Computed values

r2SCAN+rVV10 gives tetragonal NiO (nickel oxide) in No. 129 a DOS within ~0.2 eV of EF of 0.615 states/eV per atom.